* MoSeTe [P-3m1], phosphorus substituting for tellurium (PTe), biaxially strained by +1.2% in the ordered crystal's own (0001) plane, 1 out of 8: LDA (remark: doubtful: it includes the strain energy of another functional's geometry) ΔE_sub 0.34 eV
* NaFeO2 [C2/m], Ni substituting for Fe, 1 in 8: PBEsol (remark: doubtful: the run may have ended in a false, metastable or unconverged electronic or spin state) ΔE_sub 1.19 eV
* IrNi3GeSi3 [Pm], aluminum substituting for silicon (AlSi) (next to 2 Ge, 1 Ir and 5 Ni), substituted fraction x = 1/12: r2SCAN (remark: doubtful: it includes the strain energy of another functional's geometry) ΔE_sub -0.14 eV
* lithium aluminum disulfide [P3m1], cadmium substituting for aluminum (CdAl), substituted fraction x = 1/9: PBEsol ΔE_sub 1.60 eV
* HfTe2, Bi substituting for Te in a sheet, 1 in 24: MACE-MPA-0 (machine-learned potential) ΔE_sub 1.64 eV
* G-phase MnAl12, germanium substituting for aluminum (GeAl), substituted fraction x = 1/24: TPSS (remark: doubtful: it includes the strain energy of another functional's geometry) ΔE_sub 0.23 eV
* La3Co4Sn13 [Pm-3n], indium substituting for tin (InSn) (12-fold site), substituted fraction x = 1/26: PBE (remark: doubtful: it includes the strain energy of another functional's geometry) ΔE_sub 0.01 eV
* HfZrAs2 [P-6m2], Sn substituting for As (next to 6 Zr), 1 in 16: PBE ΔE_sub 1.61 eV